Calculations on the (114) surface of LiCu2AlS4 [I-4] with DFT (r2SCAN) yield an E_surf of 0.46 J/m². With DFT (r2SCAN), we obtain for LaMgPt(202̄1) [P6̄2m] an E_surf of 1.02 J/m². With DFT (r2SCAN), we obtain for the (20-21) surface of SrAl2As2 [P63/mmc] (remark: may be polar) an E_surf of 0.82 J/m². With DFT (r2SCAN), we obtain for MoN₆V₅(112̄1) [P6̄2m] an E_surf of 3.14 J/m². Calculations on cinnabar-type HgTe(112̄2) with DFT (r2SCAN) yield an E_surf of 0.22 J/m². Calculations on the (110) surface of BeAl3 [Pm-3m] with DFT (PBEsol) yield an E_surf of 1.06 J/m². Calculations on Ba₆Bi₃F₈Sr(101) [Pbam] with r2SCAN+rVV10 yield an E_surf of 0.66 J/m². Calculations on As₄Ga₂MgSi(110) [I4̄] with r2SCAN+rVV10 (remark: may be polar) yield an E_surf of 0.85 J/m². With DFT (r2SCAN), we obtain for paraelectric LiNbO₃(011̄8) [R3̄c] an E_surf of 0.92 J/m². Calculations on CaO₃Ti(112̄0) [R3̄] with DFT (r2SCAN) yield an E_surf of 0.97 J/m². Calculations on chalcopyrite P₂SnZn(101) [I4̄2d] with DFT (r2SCAN) yield an E_surf of 0.91 J/m². Calculations on the (10-11) surface of Tc2Os3C [P63/mmc] with DFT (r2SCAN) yield an E_surf of 2.77 J/m². With DFT (r2SCAN), we obtain for the (100) surface of GaTi3Ge3TaO16 [Cmmm] an E_surf of 1.44 J/m². With r2SCAN+rVV10, we obtain for KTeTl(112) [Pnma] an E_surf of 0.27 J/m². With DFT (r2SCAN), we obtain for the (210) surface of Mg3InGaSn3Sb8 [P-4] an E_surf of 0.56 J/m². With r2SCAN+rVV10, we obtain for SSn(210) [P2₁3] an E_surf of 0.43 J/m². Calculations on Ba₃Bi₂O(131) [Cmcm] with r2SCAN+rVV10 yield an E_surf of 0.54 J/m². Calculations on B₄C₂Ni₄ScZr(112) [P4/mmm] (no spin) with DFT (r2SCAN) yield an E_surf of 1.80 J/m². With DFT (r2SCAN), we obtain for MgO₆SiTe(100) [P4₂nm] an E_surf of 1.23 J/m². Calculations on Er₂S₅Sn(010) [Imm2] with DFT (r2SCAN) (remark: may be polar) yield an E_surf of 1.17 J/m². With DFT (r2SCAN), we obtain for the (2-1-12) surface of BaGeTeO6 [P312] an E_surf of 0.86 J/m². Calculations on CoO₂₄Sc₃W₄Y₄(201) [Cc] (no spin) with r2SCAN+rVV10 yield an E_surf of 1.67 J/m². Calculations on SnTe₃(113) [P4/mmm] with r2SCAN+rVV10 yield an E_surf of 0.36 J/m². With DFT (r2SCAN), we obtain for chalcopyrite CdGeP₂(102) [I4̄2d] an E_surf of 0.74 J/m².